Calculated properties

[r2SCAN] Zr2Cr3Ru in Cmcm: Ru quadrupolar coupling constant C_Q (absolute value) = 68.1 MHz, highest ν_NQR(Ru) = 19.3 MHz
[r2SCAN+rVV10] BaHfSb2 in R-3m: unscreened intraband plasma energy = 2.24 eV, lowest bare plasma energy over all polarisations = 1.99 eV, lowest plasmon excitation energy = 12.46 eV, solar-weighted absorptance of an optically thick sample = 58 %, luminous transmittance T_lum for a 10 nm thin film = 44 %, width of the photon-energy range with hyperbolic dispersion = 0.00 eV
[r2SCAN+U] SrLa3NiCoO8 in Pm: effective mass of electrons = 3.30 m_e
[r2SCAN] SrMg2CrH8 (strontium magnesium chromium hydride) in P-3m1, No. 164: imaginary dielectric function ε_2 (interband only) at 0.5 eV = 5.8, imaginary dielectric function ε_2 (interband only) at 0.75 eV = 1.4, imaginary dielectric function ε_2 (interband only) at 1 eV = 1.1, imaginary dielectric function ε_2 (interband only) at 1.25 eV = 0.59, imaginary dielectric function ε_2 (interband only) at 1.5 eV = 0.25, imaginary dielectric function ε_2 (interband only) at 2 eV = 0.00